O4SiTi [F-43m, cubic] | GGA-PBEsol (remark: doubtful) | hole effective mass m_h* harmonically averaged over directions 1.628 m0